Simulation summary

* Rb₂AuF₅ (space group P4/mmm, tetragonal): r2SCAN+rVV10 (remark: doubtful) harmonic average of the effective mass of holes over crystal directions 1.069 m_0